DFT results

ordered In0.25Ga0.75As in #25, neutral As-on-In antisite (AsIn), 32 atoms per supercell by HISS => computed width of the largest electronic gap close to E_F 0.642 eV, computed gap between the highest occupied and lowest unoccupied levels 0.642 eV [measured: In0.25Ga0.75As (alloy, F-43m): band gap 1.18 eV (film, strained on GaAs, optical measurement)]
InAlN2 in Pmm2, Cd substituting for In (site 1 of 2), 1 in 12 by DD-RSH-CAM (remark: doubtful) => computed width of the largest electronic gap close to E_F 0.965 eV [measured: Al0.5In0.5N (alloy, wurtzite, P63mc): optical gap 2.56 eV (film, sputtered on sapphire, degenerate n-type 10^20-10^21 cm-3, Burstein-Moss shifted)]
NiAs-type MgSe in #194, neutral interstitial Se (Se_i), 36 atoms per supercell by DD-RSH-CAM => computed width of the largest electronic gap close to E_F 3.621 eV, computed gap between the highest occupied and lowest unoccupied levels 3.621 eV [measured: undoped MgSe (zinc blende, F-43m): band gap 4.05 eV (300 K)]
chalcopyrite MgSiP2, Ti-on-Si substitution (TiSi), substitution level 1/8 by DD-RSH-CAM => computed width of the largest electronic gap close to E_F 2.236 eV, computed gap between the highest occupied and lowest unoccupied levels 2.236 eV [measured: undoped MgSiP2 (chalcopyrite, I-42d): band gap 2.03 eV]
F2 Mn2 O1 Se2 Sr2 in #139, As-on-Se substitution (AsSe), substitution level 1/8 by r²SCAN => computed width of the largest electronic gap close to E_F 1.135 eV, computed gap between the highest occupied and lowest unoccupied levels 0.000 eV
In5Al3P3As5 in Pm, neutral As-on-P antisite (next to 4 In), 32-atom cell by HSE12s => computed width of the largest electronic gap close to E_F 1.531 eV, computed gap between the highest occupied and lowest unoccupied levels 1.531 eV
Br4 O1 Rb1 V1 in #5, neutral interstitial O (O_i), 28 atoms per supercell by TPSSh => computed width of the largest electronic gap close to E_F 1.391 eV, computed gap between the highest occupied and lowest unoccupied levels 1.391 eV
Br4 Cu2 Zn1 in #111 by r²SCAN => computed width of the largest electronic gap close to E_F 1.522 eV, computed gap between the highest occupied and lowest unoccupied levels 1.522 eV
In6Te2Se3S in P3m1 by HSE06+D3(BJ) => computed width of the largest electronic gap close to E_F 0.923 eV, computed gap between the highest occupied and lowest unoccupied levels 0.923 eV
ordered Hf0.75Zr0.25O2 in #38 by HSE06 => computed width of the largest electronic gap close to E_F 6.116 eV, computed gap between the highest occupied and lowest unoccupied levels 6.116 eV
Cl1 I1 Zr1 in #12 by r2SCAN+D3(BJ) => computed width of the largest electronic gap close to E_F 0.644 eV, computed gap between the highest occupied and lowest unoccupied levels 0.644 eV
ordered Cd0.625Hg0.375Se0.75Te0.25 in #1 by HSE06 => computed width of the largest electronic gap close to E_F 0.661 eV, computed gap between the highest occupied and lowest unoccupied levels 0.661 eV